DFT results

[r²SCAN] Pd14InSb in P4/mmm, neutral Pd vacancy (site 1 of 5), 32-atom cell, from the pure elements: energy of formation = 1.49 eV
[GGA-PBEsol] Cd1 Cu2 Yb5 in #140, neutral cadmium vacancy, relative to the pure elements, supercell of 32 atoms: energy of formation = 1.49 eV
[WC] CuCr2O4 in Fd-3m, neutral O interstitial, 28-atom cell, from the pure elements (remark: doubtful: it includes the strain energy of another functional's geometry): energy of formation = 1.68 eV
[BLYP] Al1 C2 Hf4 Te1 in #187, neutral hafnium antisite on the aluminum site, relative to the pure elements, supercell of 32 atoms (remark: doubtful: it includes the strain energy of another functional's geometry): energy of formation = 1.97 eV
[HSE] RbNaPtF6 in P312, neutral H interstitial, 27-atom cell, from the pure elements (remark: doubtful: it includes the strain energy of another functional's geometry): energy of formation = 0.00 eV
[MACE-MPA-0 (machine-learned potential)] C2 N3 Nb3 V2 in #156, neutral nitrogen vacancy (next to 3 Nb and 3 V), relative to the pure elements, supercell of 40 atoms: energy of formation = 2.43 eV
[HSE] Fe2 S2 Tl1 in #139, neutral hydrogen interstitial, relative to the pure elements, supercell of 25 atoms (remark: doubtful: it includes the strain energy of another functional's geometry): energy of formation = 0.97 eV
[HSE] Cu1 In3 La3 Pd2 in #157, neutral indium vacancy, relative to the pure elements, supercell of 27 atoms (remark: doubtful: it includes the strain energy of another functional's geometry): energy of formation = 1.88 eV
[SevenNet-0 (machine-learned potential)] Ba1 O6 Ti4 in #123, neutral oxygen vacancy (6-fold site), relative to the pure elements, supercell of 33 atoms: energy of formation = 5.04 eV
[GGA-PBEsol] Al1 As5 Ga2 In2 in #119, neutral arsenic antisite on the indium site, relative to the pure elements, supercell of 30 atoms: energy of formation = 1.64 eV
[PET-MAD-S 1.6 (machine-learned potential)] Hf2ZrTiTe8, neutral Te vacancy (next to 2 Hf and 1 Ti) in a sheet, 36-atom cell, from the pure elements: energy of formation = 1.86 eV
[r²SCAN] Nb1 Ni1 Ti1 in #46, neutral niobium vacancy, relative to the pure elements, supercell of 24 atoms: energy of formation = 2.59 eV
[WC] In2 Se4 Sn1 Y1 in #10, neutral tin antisite on the indium site (site 1 of 2), relative to the pure elements, supercell of 32 atoms (remark: doubtful: it includes the strain energy of another functional's geometry): energy of formation = -0.24 eV
[HSE] Al3 Cu1 Ge2 Mg3 in #157, neutral aluminum vacancy, relative to the pure elements, supercell of 27 atoms (remark: doubtful: it includes the strain energy of another functional's geometry): energy of formation = 0.84 eV
[HSE] Ag4 Mg1 Y3 in #123, neutral magnesium vacancy, relative to the pure elements, supercell of 32 atoms (remark: doubtful: it includes the strain energy of another functional's geometry): energy of formation = 1.85 eV
[SevenNet-l3i5 (machine-learned potential)] As2 Ga6 P3 Sb1 in #6, neutral gallium vacancy (site 3 of 6), relative to the pure elements, supercell of 24 atoms: energy of formation = 2.16 eV